Within PBE, Ag5CuInSn in Pmm2 (SL with (m, n) = (1, 1)) is found to have an In–neighbour distance averaged over the 12 closest atoms of 2.982 Å.
Ag2InSn in P2/c (4 + 4 superlattice) was studied in PBEsol, where its In–neighbour distance averaged over the 12 closest atoms equals 3.072 Å and its Sn–neighbour distance averaged over the 12 closest atoms equals 3.109 Å.